Simulation summary

HSE06+SOC run on TeSe (P1) finished: thermopower S (undoped, T = 600 K) = -33 μV/K
r²SCAN+SOC run on ordered Ba1.5Sr0.5Si (Pmc21, no. 26) (remark: The undoped crystal's own electrons and holes change the coefficient by 10 μV/K or more up to 10¹⁹ per cm³ at 600 K and up to 10²⁰ at 900 K, and the second set's often at heavier doping and lower temperature too. Those values, of which some even have their sign reversed, hang on the gap, and on giving electrons and holes the same relaxation time. r2SCAN usually makes a gap too narrow. HSE06 gives these bands a gap of 0.60 eV) finished: thermoelectric power of the undoped crystal parallel to the b axis at 900 K = -161 μV/K
r²SCAN+SOC run on Cu2Nb8O21 (C2/m, no. 12) (remark: The undoped crystal's own electrons and holes change the coefficient by 10 μV/K or more up to 10¹⁸ per cm³ at 600 K and up to 10¹⁹ at 900 K, and the second set's often at heavier doping and lower temperature too. Those values, of which some even have their sign reversed, hang on the gap, and on giving electrons and holes the same relaxation time. r2SCAN usually makes a gap too narrow. HSE06 gives these bands a gap of 2.09 eV; The holes are so heavy that they may hop rather than move in bands, which the calculation assumes) finished: S (undoped, second-best conducting axis, 900 K) = -21 μV/K, intrinsic thermopower along the third most conductive direction at 600 K = -43 μV/K
HSE06+SOC run on CuAlTe2 (copper aluminum telluride) (Pm, no. 6) finished: thermopower S (undoped, T = 600 K) = -60 μV/K
HSE06+SOC run on Zn2SnSiP4 (I-4) finished: intrinsic Seebeck coefficient along the c axis at 900 K = 66 μV/K
HSE06+SOC run on CaSb4Te7 (P-3m1) finished: thermopower S (undoped, T = 300 K) = -17 μV/K, thermopower S (undoped, T = 600 K) = -21 μV/K, thermopower S (undoped, T = 900 K) = -3 μV/K
r²SCAN+SOC run on Zn7P10 (Fdd2, no. 43) finished: a-axis Seebeck coefficient α_a (undoped, T = 900 K) = 151 μV/K, thermoelectric power of the undoped crystal parallel to the b axis at 900 K = -586 μV/K
HSE06+SOC run on beta-hafnium nitride iodide finished: a-axis Seebeck coefficient α_a (undoped, T = 600 K) = 241 μV/K, intrinsic Seebeck coefficient along the c axis at 600 K = 735 μV/K
HSE06+SOC run on Ba2YInSe5 (Cmc21) finished: thermopower S (undoped, T = 900 K) = -750 μV/K